Simulation summary

Formula	Symmetry	Theory	Remark	Result
Sr$_{2}$PbTiO$_{6}$	P2$_{1}$/c, No. 14	HSE06	-	calculated band gap E$_{g}$ 3.22 eV
NbVIr$_{6}$	P$\bar{6}$m2, No. 187	r2SCAN	metallic, and in good metals electrons carry most of the heat	Pugh ratio (K/G) 1.72; longitudinal sound velocity v$_{L}$ 5.68 km/s; transverse elastic wave velocity v$_{t}$ 3.25 km/s; Debye sound velocity v$_{D}$ 3.61 km/s; T$_{D}$ 443 K; lower limit of lattice thermal conductivity 1.1 W/mK
Al2VO(BO3)2	R32	r²SCAN+U	-	bulk modulus B 119 GPa
SrAgBi$_{2}$	P4/nmm, No. 129	r²SCAN+rVV10	-	reflectivity for light of wavelength 450 nm 29 %; reflectivity for light of wavelength 550 nm 28 %; reflectivity for light of wavelength 633 nm 62 %; reflectivity for light of wavelength 650 nm 64 %
antiperovskite Ho$_{3}$AlC	-	r2SCAN	-	color coordinate L* 74; CIELAB a* 1; CIELAB b* (+ yellow, − blue) -6; CIELAB chroma 6
TlHg$_{3}$F$_{7}$	C2/m, No. 12	r2SCAN	-	energy above the convex hull 36 meV atom⁻¹; cohesion energy 2.52 eV/atom; crystal density 8.70 g cm⁻³; energy of formation including the spin-orbit interaction -1.608 eV/atom
YHfAg$_{4}$	P4/mmm, No. 123	r2SCAN	-	C11 124 GPa; C12 106 GPa; C13 78.2 GPa; C33 164 GPa; C44 49.1 GPa; C66 84.3 GPa
NaTlNpCl$_{5}$	C2/c, No. 15	HSE06	-	calculated band gap E$_{g}$ 3.58 eV
GdNi$_{4}$P$_{2}$	P4$_{2}$/mnm, No. 136	r2SCAN	metallic, and in good metals electrons carry most of the heat	Pugh ratio (K/G) 2.13; longitudinal sound velocity v$_{L}$ 5.88 km/s; transverse elastic wave velocity v$_{t}$ 3.16 km/s; Debye sound velocity v$_{D}$ 3.53 km/s; T$_{D}$ 448 K; lower limit of lattice thermal conductivity 1.2 W/mK
Sr$_{2}$Fe(CO$_{3}$)F$_{5}$	P2$_{1}$/c, No. 14	r²SCAN+U shifted to the HSE06 gap	-	RI at 589 nm (along b) 1.53; n(589 nm) at 37° from c 1.60; principal refractive index at 589 nm (53° from a) 1.64
C$_{10}$H$_{14}$MnO$_{9}$	P$\bar{1}$, No. 2	HSE06	-	calculated minimum direct band gap 4.61 eV
YCdInS4	Imma	r2SCAN	-	electron effective mass for density of states calculations 0.20 m_0; effective density of states at the conduction band edge at 300 K 2.2e+18 cm^-3; energy separation between the two lowest conduction bands 0.37 eV; hole effective mass m$_{h}$* 1.1 m_0; density of states effective mass of holes 1.9 m_0; effective density of states for holes at T = 300 K 6.8e+19 cm^-3
CuGeSe3	C2/m	HSE06	-	calculated band gap E$_{g}$ 0.00 eV
InSb3Te6	P21/m	r²SCAN+rVV10	-	energy above the convex hull 72 meV atom⁻¹; cohesion energy 2.73 eV/atom; crystal density 6.06 g cm⁻³; energy of formation including the spin-orbit interaction -0.123 eV/atom
Nd2ScSi2	P4/mbm	r2SCAN	-	V$_{zz}$ at the Sc nucleus 3.19 ×10²¹ V/m²; EFG asymmetry (Sc) 0.00; unsigned quadrupole coupling constant (QCC) of Sc 17.0 MHz; highest Sc NQR frequency 3.63 MHz; V$_{zz}$ at the Si nucleus 2.51 ×10²¹ V/m²; EFG asymmetry (Si) 0.26
Ti$_{4}$Ru$_{5}$Al	P4/mmm, No. 123	r2SCAN	-	formation energy -0.85 eV/atom